Ir(acac)3* → Ir(acac)2* + acac* on Al-precovered Ir(211) (4.4 Al/nm²), 1.82 nm² cell, acac: acetylacetonate by r2SCAN+rVV10//rev-vdW-DF2 (remark: the same calculation in rev-vdW-DF2 missed its lab check on clean surfaces' barriers; DFT didn't follow the whole path) → activation barrier from the adsorbed reactant 1.31 eV, energy of the transition state relative to the gas-phase reactant -2.46 eV
gas-phase ligand exchange TaH3Cp2 + Al(CH3)3 → TaH3(CH3)Cp + Al(CH3)2Cp by ωB97X-D3(BJ) → reaction entropy at 298 K and 1 bar 34.4 J/(mol K), zero-point contribution to the reaction enthalpy -8.6 kJ/mol
alpha-gallium mononitride, gallium-site rhodium, charge 0, spin 1, about C3v symmetry, nucleus: N with 3 Ga at 1.92 to 1.95 Å and 1 Rh at 2.07 Å, 2.07 Å from the atom with the most spin, mean of 3 alike by PBEsol on HSE06 geometries → isotropic ¹⁴N hyperfine coupling a 10.4 MHz, axial ¹⁴N hyperfine coupling b (A∥ = a + 2b) 3.34 MHz, quadrupole coupling eQVzz/h of ¹⁴N 0.52 MHz, net spin on the atom (in its Voronoi cell) 0.194 electrons
monoclinic hafnium(IV) oxide [P2_1/c], hafnium-site titanium complexed with hafnium-site magnesium, net magnetization 1 μB (q = -1), 0 μB (q = -2) by r2SCAN (remark: one charge is never the lowest (negative U); such energies were too low in their lab check) → vertical emission energy if radiative (electron capture at charge -1) 3.16 eV
hydroxylated m-ZrO2(-111) slab with 4.5 bridge-bonded OH per nm² of surface, C atom (bonded to O and Ru; one of 2 alike) of intact adsorbed RuCpEt(CO)2, areal coverage of 0.75 per square nanometer by HSE06 ΔSCF on r2SCAN+rVV10 geometries (remark: not checked against measurements) → core-level C 1s binding-energy shift (relative to C bonded to O and Ru in gaseous RuCpEt(CO)2) -0.28 eV
tetragonal SrTiO3 [I4/mcm], Al on Ti's site next to F on O's site, charge +1, spin 1/2, on the O site with 4 Sr and 2 Ti at a mean 2.49 Å, about C1 symmetry, nucleus: F with 1 Al at 2.00 Å, 1 Ti at 2.20 Å and 2 Sr at 2.64 to 2.72 Å, part of the defect, 2.64 Å from the atom with the most spin by HSE06 (remark: some of the distortion may be the host's own) → net spin on the atom (in its Voronoi cell) -0.003 electrons, net p spin on the atom (in its PAW sphere) -0.001 electrons
Si–O bond breaking by H3PO4(aq) in the oxide of SiGe modeled as a SiF3-OGe(OH)3 cluster, microsolvated by 3 extra waters, 1 mol/L etchant, associative route by r2SCAN-D4/SMD//B3LYP-D4 (remark: this method missed its lab check) → Gibbs energy of the first transition state relative to the separated reactants (Si-O forms, 25 °C) 8.0 kJ/mol, Gibbs energy of the first intermediate relative to the separated reactants (adduct, 25 °C) -11.0 kJ/mol
H-passivated Al0.25Ga0.75N(0001), except at the reaction site, reaction Mg(C5H5)2(g) + NH2* → NH(MgC5H5)* + C5H6(g) (exchange with a surface group; the two bonds swap partners) at a surface Ga atom, three out of four top-layer atoms carry H, as does an Ga next to the site, 1.04 nm² simulation cell by rev-vdW-DF2//r2SCAN+rVV10 (remark: not checked against measurements; a higher saddle may lie on the way; one random arrangement of the alloy; the saddle covers only a later part of the step; the saddle covers only part of the step; the surface rearranged as it relaxed) → reverse barrier (from the adsorbed products) 0.67 eV
hafnium zirconate [Cmmm], zirconium-site calcium by DD-RSH-CAM → distance from the Ca atom to its nearest neighbour, O (charge -2) 2.25 Å, displacement of the Ca atom from the lattice site (charge -2) 0.00 Å
amorphous phase of InGaZnO4 (3 K/ps quench), Zn atom (with a share of the trapped electrons; neighbours O at 1.94, 2.08 and 2.32 Å; H at 1.75 Å; nearest metal Ga at 2.53 Å; 1.33 Å from the defect) at an O vacancy holding one H (charge -1; as H on metal; the missing O was bonded to 1 In, 1 Ga and 2 Zn; nearest metals Zn at 1.3 Å, Ga at 1.9 Å, Zn at 1.9 Å, In at 2.6 Å and Ga at 3.2 Å) by r2SCAN (remark: such values missed their lab check; a learned potential made the glass; it may ionize in a larger cell; metals trap two of the electrons, and in HSE06 such forms are almost never as stable as charge +1) → quadrupole coupling C_Q of ⁶⁷Zn -23.0 MHz, field-gradient asymmetry η 0.32
amorphous Ga-Zn mixed oxide with a molar Ga-to-Zn ratio of 1:1, Ga atom (bonded to 4 O; 3.66 Å from the defect) at interstitial H (charge -1; as H on metal; nearest metals Zn at 1.6 Å, Zn at 1.6 Å, Ga at 2.7 Å, Ga at 3.0 Å and Ga at 3.4 Å) by r2SCAN (remark: such values missed their lab check; a learned potential made the glass; usually not the lowest form at this charge; includes a lasting rearrangement of the glass) → quadrupole coupling C_Q of ⁷¹Ga -17.5 MHz, field-gradient asymmetry η 0.82
rhombohedral lanthanum aluminium oxide, aluminum vacancy, net magnetization 1 μB (q = 0), 0 μB (q = -1) by HSE06 (remark: the same atoms are lower as another defect; one charge is never the lowest (negative U); from an extrapolated curve; such values missed their lab check) → relaxation energy (charge 0, from the geometry of charge -1) 1.34 eV, Huang Rhys factor (charge 0, from the geometry of charge -1) 51
ligand-exchange pathway from AlH(C2H5)(CH3) + Zn(C2H5)2 to AlH(C2H5)2 + Zn(C2H5)(CH3) in the gas phase by ωB97X-D3(BJ) → Al-C distance (reacting bond in the first reactant) 1.95 Å, Al-C Mayer bond order (reacting bond in the first reactant) 1.08, Hirshfeld charge on the Al in the first reactant 0.55 e, Zn-C distance (reacting bond in the second reactant) 1.96 Å, Zn-C Mayer bond order (reacting bond in the second reactant) 0.97, Hirshfeld charge on the Zn in the second reactant 0.48 e
c-CeO2(111) (fluorite, Fm-3m, free-standing slab, 6 cation layers), (1×2) slab cell, clean, 2 Y-for-Ce substitution and 1 V_O per 102 Å² surface unit cell, dopants in the surface cation plane by LDA on r2SCAN+rVV10 geometries (remark: not checked against measurements) → solution energy (taking up bixbyite Y2O3 and giving off fluorite CeO2) 0.245 eV per Y, change on doping in the vacuum-level step (face near the dopants minus far face) -0.30 eV
α-aluminum(III) oxide [R-3c], aluminum-site zinc complexed with aluminum-site calcium, charge -1, spin 1/2, about C1 symmetry, nucleus: O with 4 Al at 1.85 to 1.98 Å, 2.58 Å from the atom with the most spin by r2SCAN on HSE06 geometries → quadrupole coupling eQVzz/h of ¹⁷O 1.96 MHz, net spin on the atom (in its Voronoi cell) 0.036 electrons
amorphous Ga-Zn mixed oxide with a molar Ga-to-Zn ratio of 2:1, Zn atom (bonded to 4 O; 3.55 Å from the defect) at interstitial H (charge -1; as a hydroxyl; nearest metals Ga at 2.4 Å, Ga at 2.6 Å, Ga at 2.9 Å, Zn at 3.0 Å and Ga at 3.1 Å) by r2SCAN (remark: such values missed their lab check; a learned potential made the glass; metals trap two of the electrons) → quadrupole coupling C_Q of ⁶⁷Zn 12.5 MHz, field-gradient asymmetry η 0.54